Calculated properties

rhombohedral Y2PtB3C3Bi (space group No. 146), temperature: 300; Boltzmann equation in PET-MAD, on a structure that the potential relaxed and DFT didn't; lattice thermal conductivity along the most conductive direction at 300 K from the Boltzmann transport equation with a machine-learned potential 11.80 W/m-K; MLIP-BTE phonon thermal conductivity at 300 K, minimised over all directions 2.06 W/m-K; lattice thermal conductivity anisotropy ratio κ_max/κ_min at 300 K (BTE, machine-learned potential) 5.72; directionally averaged lattice thermal conductivity κL of the isotopically pure crystal at 300 K from the phonon BTE with an ML potential 10.09 W/m-K; average fractional linewidth Γ/ω at T = 300 K from the phonon BTE with an ML potential 1.36 %; κC/(κP + κC) at 300 K (phonon BTE, ML potential) 5.25 %